r2SCAN run on Sr2InBi5 (space group Cmmm, No. 65) finished: N(E) within ~0.2 eV of E_F = 0.586 states/eV per atom
LDA run on InN (indium mononitride) (space group P-6m2, No. 187) finished: N(E) within ~0.2 eV of E_F = 0.179 states/eV per atom, avg. Fermi velocity v_F = 3.951 10⁵ m/s
mBEEF run on Pt3SSe3Te2 (space group Cm) finished: N(E) within ~0.2 eV of E_F = 0.186 states/eV per atom
r2SCAN+SOC run on BaCu2SnGe (space group I4mm, No. 107), +2.4% (001) biaxial strain finished: N(E) within ~0.2 eV of E_F = 0.410 states/eV per atom
r2SCAN+SOC run on Ag7Pb3 (space group C2/m, No. 12) finished: N(E) within ~0.2 eV of E_F = 0.306 states/eV per atom
HSE06 run on Pt3AgCu4 (space group Pmm2, No. 25) finished: N(E) within ~0.2 eV of E_F = 0.328 states/eV per atom
r2SCAN+D3(BJ) run on InGaSe3 (space group R3m, No. 160) finished: N(E) within ~0.2 eV of E_F = 0.171 states/eV per atom
r2SCAN run on GdCoGe3 (space group I4mm, No. 107), at the lattice parameters of LaCoGe3 finished: N(E) within ~0.2 eV of E_F = 0.346 states/eV per atom, spin polarization near E_F = -3.48 %, maximum local spin moment = 6.793 Bohr magnetons
MS0 run on Ni3Cu2Ga (space group Cmmm, No. 65), +1% [001] uniaxial strain finished: N(E) within ~0.2 eV of E_F = 0.581 states/eV per atom
vdW-DF2 run on Sr2PdAg (space group P4/mmm, No. 123) finished: N(E) within ~0.2 eV of E_F = 0.485 states/eV per atom, avg. Fermi velocity v_F = 5.735 10⁵ m/s
r2SCAN run on CaMgAu2Si2 (space group P-3m1, No. 164) finished: N(E) within ~0.2 eV of E_F = 0.316 states/eV per atom
r2SCAN run on Rh5PtNi4 (space group P3m1, No. 156) finished: N(E) within ~0.2 eV of E_F = 1.226 states/eV per atom, spin polarization near E_F = -17.87 %, maximum local spin moment = 0.974 Bohr magnetons
MS0 run on LaRh2P (space group Cmmm, No. 65) finished: N(E) within ~0.2 eV of E_F = 0.410 states/eV per atom
HSE06 run on MnFeNi4Ga2 (space group P4/mmm, No. 123), +3% axial strain along [001] at fixed cross-section (remark: doubtful: it relaxed to a cell whose proportions differ from the given one's by over 8%) finished: N(E) within ~0.2 eV of E_F = 0.222 states/eV per atom, spin polarization near E_F = 9.85 %, maximum local spin moment = 4.141 Bohr magnetons, elastic strain energy = 6.909 meV/atom, uniaxial stress σ (positive in tension) = 5.755 GPa
SCAN run on tetragonal TiRh finished: N(E) within ~0.2 eV of E_F = 1.073 states/eV per atom, avg. Fermi velocity v_F = 3.688 10⁵ m/s
HSE06 run on Lu3ZrAs4 (space group Cmmm), on the lattice of Y3ZrAs4 finished: N(E) within ~0.2 eV of E_F = 0.216 states/eV per atom